DFT results

Task: estimate the r2SCAN+rVV10 result for a lone zirconium (Zr) atom on free-standing monolayer hexagonal BN with a single B vacancy whose 3 surrounding atoms are O-substituted (at the transition state for passing through) (remark: the highest hop lies on one face, not in the crossing).
Answer: sheet deformation energy 4.82 eV

Q: What does r2SCAN+rVV10 give for an isolated Ag atom on suspended defect-free single-layer 2H-WSe2, strained 6% biaxially in tension (at the transition state for passing through)?
A: The sheet deformation energy is 3.75 eV.

Q: What does r2SCAN+rVV10 give for single Y atom on S-deficient freestanding monolayer 1H-MoS2, two neighbouring S atoms removed from the top surface (at the transition state for passing through) (remark: the top is a crossing of two electronic states)?
A: The sheet deformation energy is 6.57 eV.

Task: estimate the r2SCAN+rVV10 result for single Y atom on freestanding 1T-TiS2 monolayer with two S vacancies at nearest sites on opposite faces (at the transition state for passing through).
Answer: sheet deformation energy 3.11 eV

Task: estimate the r2SCAN+rVV10 result for Pd single atom + V_Se(top) in free-standing 1T-PtSe2 monolayer (at the transition state for passing through).
Answer: sheet deformation energy 2.35 eV

Task: estimate the r2SCAN+rVV10 result for Sr single atom on pristine 1T-phase TiS2 monolayer, free-standing (at the transition state for passing through).
Answer: sheet deformation energy 5.45 eV

Task: estimate the r2SCAN+rVV10 result for Al adatom on a free-standing 1H-MoSe2 monolayer containing a single top-layer Se vacancy (at the transition state for passing through).
Answer: sheet deformation energy 5.11 eV

Task: estimate the r2SCAN+rVV10 result for one Cr atom on free-standing monolayer 1H-MoS2 with two S vacancies, one in each face and as close as they can be (at the transition state for passing through) (remark: the top is a crossing of two electronic states).
Answer: sheet deformation energy 3.01 eV

Task: estimate the r2SCAN+rVV10 result for one Cd atom on free-standing monolayer h-BN with a single N vacancy (at the transition state for passing through).
Answer: sheet deformation energy 7.05 eV

Task: estimate the r2SCAN+rVV10 result for one Au atom on free-standing monolayer 1H-MoS2 with O in place of both S atoms of one column (at the transition state for passing through).
Answer: sheet deformation energy 7.48 eV

Task: estimate the r2SCAN+rVV10 result for an isolated Rh atom on suspended defect-free single-layer 2H-MoS2, strained 4% biaxially in tension (at the transition state for passing through).
Answer: sheet deformation energy 5.34 eV

Task: estimate the r2SCAN+rVV10 result for one Fe atom on an unsupported 1H-MoS2 monolayer in which a single Mo is replaced with Nb (at the transition state for passing through) (remark: the path crosses beside the opening).
Answer: sheet deformation energy 3.08 eV

Q: What does r2SCAN+rVV10 give for one sulfur atom on defect-free free-standing hexagonal bilayer SiO2 (at the transition state for passing through)?
A: The deformation energy E_def of the sheet is 0.11 eV and the total magnetization is 2 μB.

Q: What does r2SCAN+rVV10 give for single Cr atom on free-standing monolayer 1H-MoTe2 with one Te of the top layer substituted by O (at the transition state for passing through)?
A: The sheet deformation energy is 2.90 eV.

Task: estimate the r2SCAN+rVV10 result for Mn on free-standing pristine 1L h-BN under +4% biaxial strain (tensile) (at the transition state for passing through).
Answer: sheet deformation energy 9.04 eV

Q: What does r2SCAN+rVV10 give for single W atom on freestanding 1T-PtS2 monolayer with two S vacancies at nearest sites on opposite faces (at the transition state for passing through)?
A: The sheet deformation energy is 5.28 eV.

Q: What does r2SCAN+rVV10 give for one Sc atom on unsupported monolayer h-BN with a di-vacancy defect (at the transition state for passing through)?
A: The sheet deformation energy is 1.08 eV.

Task: estimate the r2SCAN+rVV10 result for lone titanium adatom on suspended monolayer 1H-WSe2 with one W and three of its coordinating Se atoms missing, cut from the upper surface (at the transition state for passing through).
Answer: sheet deformation energy 1.75 eV

Task: estimate the r2SCAN+rVV10 result for In single atom on pristine 1T-phase ZrS2 monolayer, free-standing (at the transition state for passing through).
Answer: sheet deformation energy 3.89 eV

Q: What does r2SCAN+rVV10 give for single Ni atom on free-standing graphene with a six-atom vacancy (one ring removed) whose 6 edge atoms are substituted by O (at the transition state for passing through) (remark: the saddle is unconfirmed)?
A: The sheet deformation energy is 0.10 eV.

Task: estimate the r2SCAN+rVV10 result for one Mg atom on a substrate-free InSe single layer with an isolated Se vacancy in the uppermost Se plane (at the transition state for passing through).
Answer: sheet deformation energy 2.08 eV

Q: What does r2SCAN+rVV10 give for single Ca adatom on a free-standing pristine GaSe monolayer (at the transition state for passing through)?
A: The sheet deformation energy is 3.42 eV.

Task: estimate the r2SCAN+rVV10 result for Sn single atom on pristine 1T-phase PtSe2 monolayer, free-standing (at the transition state for passing through).
Answer: sheet deformation energy 6.32 eV

Task: estimate the r2SCAN+rVV10 result for Sn adatom on a free-standing 1H-WSe2 monolayer containing a single top-layer Se vacancy (at the transition state for passing through).
Answer: sheet deformation energy 7.04 eV